Simulation summary

With LDA, we obtain for a neutral arsenic vacancy defect (VAs) in ordered AlP$_{0.5}$As$_{0.5}$ (P-4m2) (32-atom supercell) (remark: doubtful: the moment doesn't fit the electron count, so bands are partly filled on this k-mesh) a net spin magnetic moment per cell of 0.850 μB and a maximum local spin moment of 0.031 μB. Calculations on oxygen-site bromine (BrO) (4-fold site) in bridgmanite (MgSiO$_{3}$) (1 of 24 replaced) with vdW-DF2 yield a net spin magnetic moment per cell of 0.926 μB and a maximum local spin moment of 0.160 μB. Calculations on phosphorus-site germanium (GeP) (site 2 of 5) in In$_{5}$AlP$_{5}$Sb (P3m1) (1 of 15 replaced) with r²SCAN+D3(BJ) (remark: doubtful: the moment doesn't fit the electron count, so bands are partly filled on this k-mesh) yield a net spin magnetic moment per cell of 0.556 μB and a maximum local spin moment of 0.046 μB. Calculations on a neutral sodium vacancy defect (VNa) (site 2 of 3) in Na$_{5}$NpO$_{6}$ (C2/m) (36-atom supercell) with HLE17 yield a net spin magnetic moment per cell of 1 μB and a maximum local spin moment of 0.156 μB. Calculations on Se substituting for I (site 1 of 2) in RbKPb2I6 (R3) (1 in 18) with r2SCAN (remark: doubtful: the moment doesn't fit the electron count, so bands are partly filled on this k-mesh) yield a net spin magnetic moment per cell of 0.778 μB and a maximum local spin moment of 0.363 μB. Calculations on Ni substituting for Cu in CaCuO2 (P4/mmm) (1 in 8) with HSE06 yield a net spin magnetic moment per cell of 1 μB and a maximum local spin moment of 0.673 μB. Calculations on oxygen-site fluorine (FO) in Ba$_{2}$ScAsO$_{6}$ (Fm-3m) (1 of 24 replaced) with r²SCAN+rVV10 yield a net spin magnetic moment per cell of 1 μB and a maximum local spin moment of 0.189 μB. Calculations on sodium-site cadmium (CdNa) in Rb$_{2}$NaAsF$_{6}$ (Fm-3m) (1 of 4 replaced) with SCAN+rVV10 (remark: doubtful) yield a net spin magnetic moment per cell of 0.407 μB and a maximum local spin moment of 0.110 μB.